Calculated properties

[r²SCAN] NaAgAl2(CO3)2(OH)4 [C2/m]: D_calc = 3.13 g/cc, signed distance to the hull of all other phases (positive above) = 1 meV atom⁻¹, cohesive energy per atom = 5.00 eV/atom
[r2SCAN+rVV10] Cs4KAu3Cl2 [P4mm]: B0 = 20 GPa
[r²SCAN] SrLa3Cr2Ru2O12 [P1]: largest atom-resolved magnetic moment = 2.33 Bohr magnetons, magnetization = 0.15 T, E(lowest non-FM order) − E(FM) = -33 meV per magnetic atom
[HSE06] Ti6TaV7S26 [P-3]: calculated electronic band gap = 0.68 eV
[r²SCAN] RhIrP [Fm-3m]: D_calc = 12.82 g/cc, signed distance to the hull of all other phases (positive above) = -5 meV atom⁻¹, cohesive energy per atom = 5.98 eV/atom, DOS at the Fermi level = 0.27 per eV per atom
[r2SCAN+rVV10] GdLu2Al5O12 [I4122] (remark: the magnetic order is undecided): largest atom-resolved magnetic moment = 6.87 Bohr magnetons, magnetization = 0.00 T, E(lowest non-FM order) − E(FM) = -1 meV per magnetic atom
[r²SCAN] Sm2BiSb [P63mc], non-spin-polarized: D_calc = 8.07 g/cc, DOS at the Fermi level = 0.13 per eV per atom
[r²SCAN] Mo2Tc2C3 [P63/mmc]: modulus of elasticity in shear = 231 GPa, elastic modulus (E) = 570 GPa